glassy LaAlO3, reaction Al-O + CH3OH → Al-OCH3 + H-O of one molecule with one Al-O bond, for one 1.72 Å Al–O bond chosen for a low-energy transition state, attacked Al bonded to 4 O, leaving O bonded to 1 Al and 2 La at 103° and 143° to that bond | transition-state theory on r²SCAN+rVV10 (remark: not checked against measurements; a learned potential made the glass; other bonds change too; may be several orders of magnitude too high; the search is unsure in glasses with a metal; rough, as the saddle's unstable mode wasn't resolved; the attacked bond doesn't fully break; a higher saddle may lie on the way; no tunnelling or back reaction) | log10 of the rate per bond in s⁻¹ (in equilibrium with the gas at 1 bar, 25 °C) -8.7
β-Si3N4(0001) with 6.0 NH2/nm² and 6.0 NH/nm², band of the symmetric N-H stretch of weakly hydrogen-bonded NH2 bonded to Si (2 modes per cell) at the reacting site after the step N-H* + HfI4 → N-HfI3* + HI, 1.5 nm² supercell | rev-vdW-DF2 (remark: not checked against measurements; the product may have lower forms) | infrared intensity (per cell, field normal to the surface) 37 km/mol
N(CH3)2(a) → CH3NCH2(a) + H(a) on the Al-terminated (10-11) face of Ni2Al3 | harmonic transition-state theory on rev-vdW-DF2 (remark: this method missed its lab check on barriers; the barrier may be too low, as DFT didn't follow the whole path) | log10 of the forward rate constant in s⁻¹ (200 °C) 3.3 | log10 of the forward rate constant in s⁻¹ (300 °C) 5.1 | log10 of the forward rate constant in s⁻¹ (400 °C) 6.4 | log10 of the backward rate constant in s⁻¹ (300 °C, per site at unit coverages) 2.4
amorphous phase of In-Ga-Zn-O with 10:1:1 cation stoichiometry, O atom (bonded to 3 In and 1 Zn; 2.90 Å from the defect) at an O vacancy (charge +2; the missing O was bonded to 2 In and 1 Ga; nearest metals Ga at 1.3 Å, In at 2.4 Å, In at 2.5 Å, Zn at 2.9 Å and In at 3.3 Å) | DFT-r2SCAN (remark: such values missed their lab check; a learned potential made the glass; includes a lasting rearrangement of the glass) | quadrupole coupling C_Q of ¹⁷O -1.29 MHz | field-gradient asymmetry η 0.87